{"compound": "a-InZnO (In:Zn = 1:2)", "system": "Zn atom (bonded to 4 O at 1.98 to 2.04 Å) (the higher in coupling of 2 such), defect-free, melt-quenched sample 7", "method": "r2SCAN", "remark": "such values missed their lab check; a learned potential made the glass", "quadrupole coupling C_Q of ⁶⁷Zn [MHz]": -9.4, "field-gradient asymmetry η": 0.66}